First-principles data

Formula & Symmetry & Method & Lowest optical-branch frequency at the BZ center (negative for an imaginary mode) [cm^-1] & Average high-frequency dielectric constant & Zero-frequency electronic refractive index (directional average) & Double refraction (n_e − n_o) \\
\hline
tetragonal ordered KCl0.5Br0.5 & P4/mmm & PBE+D3 & 48.51 & 2.391 & 1.546 & 0.000 \\